Calculated properties

cubic perovskite CaNbO3 in Pm-3m, cubic
functional: LDA
volume: 12.6 Å³ per atom

geikielite (MgTiO3)
functional: LDA
theoretical band gap: 3.57 eV
experiment: band gap 3.7 eV (geikielite)